CoTa2O6 [P42/mnm] (moments aligned ferromagnetically) was studied in LDA (remark: doubtful: it includes the strain energy of another functional's geometry), where its formation energy per atom equals -2.65 eV/atom. Ca3VSe4 [Pm-3m] was studied in r²SCAN, where its formation energy per atom equals -1.91 eV/atom. HgCdSSe [R3m] was studied in PBEsol, where its formation energy per atom equals -0.39 eV/atom. TiVCd [I4mm] was studied in PBEsol, where its formation energy per atom equals 0.10 eV/atom. MgLaLuGe2 [Cmmm] was studied in PBEsol, where its formation energy per atom equals -0.76 eV/atom. Within AM05, AgCu3Ru2S6 [C2/m] (remark: doubtful: it includes the strain energy of another functional's geometry) is found to have a formation energy per atom of -0.04 eV/atom. ordered In0.5GaAl0.5O3 [Cm] was studied in PBE, where its formation energy per atom equals -1.94 eV/atom. Within PBEsol, Cu2CdMnCl6 [R3] is found to have a formation energy per atom of -0.82 eV/atom.